{"formula": "ordered In₀.₆Ga₀.₄As₀.₄Sb₀.₆", "sg": "I4̄m2", "case": "(100) slab, 6.6 Å film", "xc": "HISS", "theoretical E_gap [eV]": 0.46}
{"formula": "NiCu5In2", "sg": "P4/mmm", "case": "neutral O interstitial, 32-atom cell", "xc": "LDA", "electronic density of states near the Fermi level (within about 0.4 eV) [states/eV per atom]": 0.370}
{"formula": "InAu₂Bi", "sg": "Pmma", "xc": "PBEsol", "mean atomic volume [Å^3/atom]": 23.7}
{"formula": "Ca₃Mg₃In₂", "sg": "P6̄2m", "xc": "PBEsol", "remark": "without LO-TO splitting", "highest-frequency Γ mode without LO–TO splitting [cm⁻¹]": 199}
{"formula": "Pb₅Sn₂Se₇", "sg": "P1̄", "case": "neutral Se monovacancy (VSe) (next to 5 Pb and 1 Sn), 28-atom cell, from the pure elements", "xc": "LDA", "remark": "doubtful: it includes the strain energy of another functional's geometry", "formation energy E_f [eV]": 2.35}
{"formula": "Co₃NiCu₁₀", "sg": "C2", "xc": "EAM (force field)", "G_VRH [GPa]": 57.89, "isotropic Young's modulus in the Voigt–Reuss–Hill (VRH) scheme [GPa]": 151.0, "max. Γ phonon freq. (computed cell) [cm⁻¹]": 292.9, "mixing energy relative to Co₂Cu₅ and Ni₂Cu₅ in the Immm structure [meV atom⁻¹]": 0.078, "ν_VRH": 0.304, "speed of sound (longitudinal, polycrystalline) [km s⁻¹]": 4.810}
{"formula": "Tl₂PdHgCl₆", "sg": "C2/m", "case": "(100) slab, 10.3 Å film", "xc": "rSCAN", "electron affinity χ [eV]": 4.44}
{"formula": "MnWN₂", "sg": "P6₃/mmc", "case": "substitutional Sb on the W site (SbW), 1 in 8", "xc": "PBEsol", "remark": "doubtful", "total magnetic moment per cell [μ_B]": 18.43}